First-principles data

r2SCAN ΔSCF on r2SCAN+rVV10 geometries predicts that a Ti atom (in Cl3Ti; bonded to 3 Cl, and to As of the surface) of the adsorbed product of the step TiCl4 → TiCl3* + Cl* on clean GaAs(110) (coverage 0.74 per nm²) (remark: not checked against measurements; the product may have lower forms; less sure, as electrons probably drifted into a level that the hole pulls down; less sure for a transition metal in a compound) has a Ti 2p3/2 core-level shift with respect to Ti bound to 4 Cl atoms in gaseous TiCl4 of -3.54 eV and a final-state relaxation contribution to the Ti 2p3/2 chemical shift from titanium bonded to 4 chlorine atoms in the free TiCl4 molecule of -3.09 eV.
r2SCAN ΔSCF on HSE06 geometries gives a Ge atom (bonded to 1 N at 1.92 Å and 3 Ge at 2.47 to 2.58 Å; bonded to the added N; 1.8 Å into the Ge from the interface) at a Ge dangling bond (backed by three Ge) with N in place of the Ge (charge -1; spin moment 1 μB; 1.2 Å into the Ge from the interface) in a stack of Al2O3 layer on the (001) surface of germanium (remark: atoms' shifts narrowly missed their lab check; one small model of the interface; the mean of any spin-split line) a Ge 2p BE shift vs. the same atom without the defect of -0.03 eV.